Compound	Space group	Method	Remark	Mixing enthalpy with respect to C2/m SnPtSSe3 and C2/m TiPtSSe3 [meV per atom]
TiSnPt2S2Se6	Cm	DFT-LDA	doubtful: it includes the strain energy of another functional's geometry	31.36